r2SCAN-D4//ωB97X-D3(BJ) run on gas-phase dissociative electron attachment e⁻ + YEt2(OH) → YEt(OH)⁻ + C2H5 (remark: not checked against measurements) finished: thermochemical threshold energy at 0 K = 1.83 eV